At the r2SCAN level, HfTa3C4 (space group Pm-3m) shows a shear elastic modulus of 229 GPa and an elastic modulus (E) of 553 GPa.

According to r2SCAN, BeP2N4 (space group R-3) has a shear elastic modulus of 149 GPa and an elastic modulus (E) of 370 GPa.